DFT results

At the PET-OMat-S (machine-learned potential) level, CoRhAs2 [P21/m] shows a modulus of rigidity (Hill average) of 66.00 GPa, an aggregate Young's modulus Y (VRH) of 173.3 GPa, a Hill-averaged Poisson ratio of 0.313, a polycrystalline longitudinal sound velocity of 5.252 km s⁻¹, a polycrystalline transverse sound velocity of 2.741 km s⁻¹ and a Debye temperature Θ_D from the average sound velocity of 372.4 K.
According to DFT-PBEsol, orthorhombic VCuAu [Ama2, No. 40] (remark: doubtful) has a mixing enthalpy with respect to Cmcm VAu₂ and Cmcm VCu₂ of -22.60 meV atom⁻¹.
At the SG4 level, Pb4Sn4Se3Te5 [Cm] (remark: doubtful: it includes the strain energy of another functional's geometry) shows a formation energy from the elements of -0.36 eV atom⁻¹.
According to DFT-PBEsol, orthorhombic Cu₇Zn₂Ga₂ [Imm2, No. 44] has a mean density of states in a window of roughly ±0.4 eV centred on E_F of 0.273 states/eV per atom.
At the DFT (LDA) level, a neutral calcium antisite on the iodine site (Ca_I) (site 1 of 2) in rhombohedral Ca₂HgI₄ [R3̄m, No. 166] (28-atom supercell, elemental reference states) (remark: doubtful: it includes the strain energy of another functional's geometry) shows a formation energy of 4.39 eV.
At the hybrid DFT (HSE06) level, the (100) face of tetragonal YScTe [P4/nmm, No. 129] (12.6 Å thick film) shows a mean density of states in a window of roughly ±0.2 eV centred on E_F of 0.595 states/eV per atom.
At the DFT-PBEsol level, triclinic Rh₆Sn₆SbS₅ [P1, No. 1] (close dopant pair) shows an energy change ΔE on forming the pair from isolated defects of -0.244 eV.
At the hybrid DFT (HSE06) level, a neutral niobium interstitial (Nbᵢ) in trigonal NbWIrO₉ [P3, No. 143] (36-atom supercell, elemental reference states) (remark: doubtful: it includes the strain energy of another functional's geometry) shows a formation energy of -10.74 eV.
At the DFT (r2SCAN) level, the (110) surface of CrGeO4 [I41md] (4.4 Å film) shows a net magnetic moment μ of 0.33 μB per atom.
According to DFT-PBEsol, rhombohedral Co₂PdNi₅ [R3m, No. 160] has a calculated band gap E_g of 0.00 eV.
At the HSE06+D3 level, a 2D slab of triclinic PdSe₆I₂ [P1̄, No. 2] (2-layer) shows a calculated band gap E_g of 1.93 eV.
According to hybrid DFT (HSE06), Zr3GaN [Cmcm] has a mean density of states in a window of roughly ±0.4 eV centred on E_F of 0.420 states/eV per atom.